Computed values

[Mn(SO₄)(H₂O)₅] (solvent: water), octahedral, sextet, ligand bound by 1 sulfuryl O; ligand, in any protonation state: sulfate by B3LYP-D4/C-PCM with no outer waters => bond length from Mn to the ligand's sulfuryl O 2.137 Å, minimum Mn–O(H2O) bond distance 2.223 angstrom, greatest manganese–oxygen bond length to an aqua ligand 2.237 angstrom